Computed values

KRu₄O₈ in #87
functional: r2SCAN
largest atomic magnetic moment: 0.80 μB
saturation magnetization: 0.00 T
spin polarization ratio at the Fermi energy (absolute value): 0.00 %
energetic preference for ferromagnetism over the lowest-lying alternative ordering: -65 meV per magnetic atom

MnZrN₂ in #156
functional: r2SCAN
net spin moment: 0.00 μB/atom

Mg2Al4ZrSiN8 in Pm
functional: r2SCAN
net spin moment: 0.00 μB/atom

Lu₂Mn₃Ru in #194
functional: r2SCAN
average volume per atom: 17.6 A^3/atom

Sr₂RhO₅ in #33
functional: r2SCAN
largest atomic magnetic moment: 1.16 μB
saturation magnetization: 0.00 T
energetic preference for ferromagnetism over the lowest-lying alternative ordering: -5 meV per magnetic atom

Ti₄As₃ in #220
functional: r2SCAN
net spin moment: 0.00 μB/atom

Ba3O2(O2) in Pnnm
functional: r2SCAN
net spin moment: 0.00 μB/atom

AlB in Cmcm
functional: r2SCAN
net spin moment: 0.00 μB/atom

Lu₄FeCo₃C₄ in #131, double counting: fixed, bands: r2scan, kelvin: 600
functional: r2SCAN+DMFT at 600 K with a fixed double counting
spectral weight on magnetic ions normalised to the total at the poorer edge of the DMFT energy gap, assigned 0 if there is no gap or a broad band sets it: 0.00 %

SbO₂ in #5
functional: G0W0@r2SCAN (with r2SCAN's spin-orbit coupling added)
calculated spin-orbit-corrected G0W0 minimum direct gap: 2.32 eV
calculated offset of the smallest direct gap above the band gap in G0W0 with SOC: 0.56 eV

W₃Al₈(113) slab in #12
functional: r2SCAN
WF: 4.47 eV

Li₂HgO₂ in #166
functional: r2SCAN
average volume per atom: 12.4 A^3/atom

YSbS3 in Pnma, no spin
functional: r2SCAN+rVV10
average volume per atom: 22.0 A^3/atom

MgAl₂TiO₆ in #164
functional: r2SCAN
crystallographic density D_x: 3.32 g/cm3
formation energy ΔE_cp relative to the most competing phases: 175 meV per atom
cohesion energy: 6.16 eV per atom

GaTcO4 in I41md
functional: r2SCAN
crystallographic density D_x: 6.15 g/cm3
formation energy ΔE_cp relative to the most competing phases: 27 meV per atom
cohesion energy: 5.14 eV per atom
DOS(E_F): 0.13 per eV per atom

Ti₄Co₂Pd₃Sn₄ in #137, double counting: fixed, bands: r2scan, kelvin: 600
functional: r2SCAN+DMFT at 600 K with a fixed double counting, paramagnetic
paramagnetic DMFT band gap: 0.0 eV
largest long-lived local moment along one axis in paramagnetic DMFT: 0.49 μB
largest single-axis instantaneous local moment from dynamical mean-field theory: 1.59 μB